First-principles data

When an In atom (neighbours O at 2.07, 2.10, 2.14, 2.19 and 2.27 Å; nearest metal Zn at 3.02 Å; 4.21 Å from the defect) at an O vacancy (charge +1; the missing O was bonded to 1 In, 1 Ga and 1 Zn; nearest metals In at 1.8 Å, Ga at 2.2 Å, Zn at 2.2 Å, Zn at 2.8 Å and Ga at 3.0 Å) in a-InGaZnO4 model prepared by cooling at 3 K/ps is calculated with HSE06 on r²SCAN geometries (remark: a learned potential made the glass; it may ionize in a larger cell; this form is never the stable one in HSE06), the net s spin on the atom (in its PAW sphere) is 0.004 electrons, the net p spin on the atom (in its PAW sphere) is 0.001 electrons and the net d spin on the atom (in its PAW sphere) is 0.000 electrons.